Q: What does RPBE ΔSCF on r²SCAN+rVV10 geometries give for a surface Ti atom (bonded to 5 N, and to Co of the adsorbate; 0.1 Å below the adsorbate-free surface's top heavy atom) beside intact adsorbed CoCp(CO)2 on bare, unpassivated (100) TiN (adsorption density 0.86 nm⁻²) (remark: its lab check passed, but had no case like this; partly dissociated, with a bond stretched by over 18%; its calibration, in a metal, may not carry over)?
A: The core-level Ti 2p3/2 binding energy (from the Fermi level, calibrated to one measured line) is 454.90 eV.

Task: estimate the r²SCAN ΔSCF on r²SCAN+rVV10 geometries result for a surface Ti atom (bonded to H and 8 Si, and to C and Zn of the adsorbate; 0.1 Å above the adsorbate-free surface's top heavy atom; one of 2 alike) beside intact adsorbed ZnEt2 on bare, unpassivated (001) surface of the C54 polymorph of TiSi2 (adsorption density 0.64 nm⁻²) (remark: its lab check passed, but had no case like this; the thin slab distorts; the surface is metastable, as it has a lower form; its calibration, in a metal, may not carry over).
Answer: core-level Ti 2p3/2 binding energy (from the Fermi level, calibrated to one measured line) 454.08 eV

Task: estimate the PBEsol ΔSCF on r²SCAN geometries result for the mean line of the regular Ti atoms inside the electrode in a stack of HfO2 (amorphous) contacted on both sides by TiN(001) (remark: one small model of the interface; the stack has a lower, rebuilt form).
Answer: core-level Ti 2p3/2 binding energy (from the Fermi level, calibrated to one measured line) 455.61 eV

Q: What does HSE06 ΔSCF on r²SCAN+rVV10 geometries give for a surface Ti atom (bonded to 5 O, and to N of the adsorbate; 1.5 Å below the adsorbate-free surface's top heavy atom) beside intact adsorbed SiMe3(NMe2) on hydroxylated anatase TiO2(001), with 4.7 terminal OH per nm² (coverage 0.78 per nm²) (remark: its lab check passed, but had no case like this; the real surface's full reconstruction is left out; its calibration, in a metal, may not carry over; at best metastable, as a reacted form is lower; less sure for a transition metal in a compound)?
A: The core-level Ti 2p3/2 binding energy (from the vacuum level of the adsorbate-free surface, calibrated to one measured line) is 463.60 eV.